With RPBE//rev-vdW-DF2, we obtain for the BH(a) → B(a) + H(a) dissociation step on the Mo(110) facet an activation barrier from the adsorbed reactant of 0.44 eV. With HSE06-D3(BJ)//r²SCAN+rVV10, we obtain for the reaction N-H* + IMe → N* and (IMe·H)* (IMe = 1,3-dimethylimidazol-2-ylidene) on NH2/NH-terminated amorphous Si3N4 (4.3 NH2/nm², 4.3 NH/nm²) (1.16 nm² cell) (remark: not checked against measurements; its edge-sharing tetrahedra may be unusually reactive; one patch of a glass that a learned potential made; the slab has a lower form) a reaction energy (from the separated reactants to the adsorbed products) of -0.63 eV. With rev-vdW-DF2//r²SCAN+rVV10, we obtain for the reaction SiH2Cl2(g) → SiHCl2* + H* (dissociative adsorption) at the two atoms of one dimer (bare Si and bare Si) on otherwise Br-covered Si(001) with a (2×1) reconstruction (2.36 nm² cell) (remark: r2SCAN+rVV10 missed its lab check on barriers) an activation barrier (from the adsorbed state) of 0.45 eV, a transition-state energy (relative to the separated reactants) of -0.19 eV, a reverse barrier of 1.80 eV and an overall barrier (largest rise from any state to a later one) of 0.45 eV. Calculations on an O atom (bonded to 2 Ga and 1 Zn at 1.78 to 2.09 Å) in a-InGaZnO4 obtained at a quenching rate of 270 K ps⁻¹ (defect-free, quenched sample 1) with LAK on r²SCAN geometries (remark: such values missed their lab check; a learned potential made the glass) yield a quadrupole coupling C_Q of ¹⁷O of 4.42 MHz. With DD-PBE0 on HSE06 geometries, we obtain for a vacancy of O next to a vacancy of O in Si2N2O in Cmc21 (charge +1, spin 1/2, about Cs symmetry, nucleus: Si with 3 N at 1.69 to 1.70 Å, with the most spin, mean of 2 alike) (remark: this charge is never the stable one) a net spin on the atom (in its Voronoi cell) of 0.304 electrons. With optB88-vdW//rev-vdW-DF2, we obtain for the reaction Ti(CH3CH(CH3)O)3N* → Ti(CH3CH(CH3)O)2N* + CH3CH(CH3)O* on N/Ti-terminated TiN(100) (remark: this method puts whole depositions too far uphill) a reaction energy (each species adsorbed separately) of 0.73 eV. Calculations on tetrakis(dimethylamido)hafnium adsorbed on hydrogen-passivated Si0.5Ge0.5(100)-(2×1) surface with a single H on every dimer atom (1.22 nm² cell) with transition-state theory on optB88-vdW//r²SCAN+rVV10 (remark: not checked against measurements; one random arrangement of the alloy) yield a log10 of the rate constant of molecular desorption in s⁻¹ (150 °C) of 9.8, a log10 of the rate constant of molecular desorption in s⁻¹ (250 °C) of 11.6 and a log10 of the rate constant of molecular desorption in s⁻¹ (350 °C) of 12.7. With scalar-relativistic PBE0, we obtain for a free pair of neutral nitrogen and chlorine atoms (lowest electronic state found, relative to the separate atoms) (remark: not checked against measurements) an interaction energy (0.8 Å apart) of 68.18 eV, an interaction energy (0.9 Å apart) of 36.39 eV, an interaction energy (1 Å apart) of 18.17 eV, an interaction energy (1.1 Å apart) of 7.924 eV, an interaction energy (1.2 Å apart) of 2.271 eV and an interaction energy (1.3 Å apart) of -0.749 eV.